Calculations on SrAg₂TeO₆ in #14 with HSE yield a computed band gap of 1.67 eV. Calculations on intermetallic Rh₅Zn₄Al in #123 with r²SCAN yield a computed band gap of 0.00 eV. Calculations on GeH3SCl3 in Cm with HSE yield a computed band gap of 2.75 eV. With HSE, we obtain for the thallium cerium actinium sulfide Tl₂CeAcS₄ in #10 a computed band gap of 2.60 eV. Calculations on the strontium iridium oxide Sr₂IrO₅ in #62 with HSE yield a computed band gap of 1.96 eV. With HSE, we obtain for the strontium iridium gallium germanide SrIr₄Ga₂Ge₄ in #121 a computed band gap of 0.37 eV. With HSE, we obtain for Ag₂HF₃ in #2 a computed band gap of 2.49 eV. With r2SCAN+rVV10, we obtain for Cs2LiCuCl4 in Fddd a computed band gap of 3.09 eV. Calculations on LiPdCl4 in P-1 with HSE yield a computed band gap of 1.93 eV. Calculations on intermetallic Cs₂Pb₃ in #15 with HSE yield a computed band gap of 0.21 eV. With r²SCAN, we obtain for Be₂Sn₂AsP₃ in #5 a computed band gap of 1.07 eV. Calculations on CsV₂OS₂ in #123 with HSE yield a computed band gap of 0.00 eV. Calculations on the barium ruthenium iridium oxide Ba₂₀Ru₁₁IrO₄₈ in #6 with r²SCAN yield a computed band gap of 0.29 eV. Calculations on the silver selenide AgSe in #12 with HSE yield a computed band gap of 0.00 eV. Calculations on Sc3Mo2Si3 in P63/mcm with r²SCAN yield a computed band gap of 0.00 eV. With r2SCAN+rVV10, we obtain for the strontium magnesium gold antimonide Sr₂MgAu₃Sb₄ in #115 a computed band gap of 0.00 eV. Calculations on Ba5Ca3 in P4/mmm with r²SCAN yield a computed band gap of 0.00 eV. With HSE, we obtain for Tl2POF5 in I4mm a computed band gap of 4.61 eV. Calculations on the nickel palladium selenide NiPdSe in #62 with HSE yield a computed band gap of 0.00 eV. With r2SCAN+rVV10, we obtain for the calcium mercury bromide Ca₄HgBr₈ in #12 a computed band gap of 3.80 eV. Calculations on MnTe₆O₁₃ in #148 with HSE yield a computed band gap of 3.52 eV. Calculations on PbPu(AsO₄)₂ in #12 with HSE yield a computed band gap of 3.07 eV. Calculations on Tl4PuSe4 in C2/m with HSE yield a computed band gap of 0.51 eV. Calculations on the rubidium potassium indium chloride RbKIn₂Cl₄ in #10 with r2SCAN+rVV10 yield a computed band gap of 2.96 eV.